Calculations on monoclinic WHfS2Se2 [Pm] with LDA yield a density of states within about 0.4 eV of the Fermi level of 0.540 states/eV per atom. Calculations on hexagonal TaWN2 [P-6] with LAK yield a density of states within about 0.4 eV of the Fermi level of 0.445 states/eV per atom. With r2SCAN, we obtain for Nb3WO8 [Cmmm] (+2% biaxial strain in the (010) plane, other dimensions held) a density of states within about 0.4 eV of the Fermi level of 0.434 states/eV per atom, an energy relative to the unstrained cell of 17.69 meV/atom and a mean in-plane stress, positive in tension of 12.01 GPa. With PBEsol, we obtain for orthorhombic MnFe7B4 [Cmm2] (+2.4% biaxial (001) strain at constant perpendicular cell length) a density of states within about 0.4 eV of the Fermi level of 0.890 states/eV per atom, a spin polarisation near the Fermi level of -6.84 %, a largest spin moment on one atom of 1.881 μB, an energy relative to the unstrained cell of 16.66 meV/atom and a mean in-plane stress, positive in tension of 12.55 GPa. With PBEsol, we obtain for hexagonal W3AlC2 [P6_3/mmc] a density of states within about 0.4 eV of the Fermi level of 0.655 states/eV per atom, a shear modulus (Hill average) of 108.5 GPa, a Young's modulus (Hill average) of 285.0 GPa, an elastic constant C11 of 395.7 GPa, an elastic constant C12 of 171.0 GPa and an elastic constant C13 of 188.9 GPa. With optB88-vdW, we obtain for trigonal Sn4S3Se4Te [P3m1] a density of states within about 0.4 eV of the Fermi level of 0.510 states/eV per atom. Calculations on HfW3C2 [P63/mmc] (-1% biaxial strain in the (0001) plane) with WC yield a density of states within about 0.4 eV of the Fermi level of 0.698 states/eV per atom, an energy relative to the unstrained cell of 3.615 meV/atom and a mean in-plane stress, positive in tension of -4.446 GPa. With r²SCAN+rVV10, we obtain for monoclinic WTa3STe7 [Pm] a density of states within about 0.4 eV of the Fermi level of 0.502 states/eV per atom.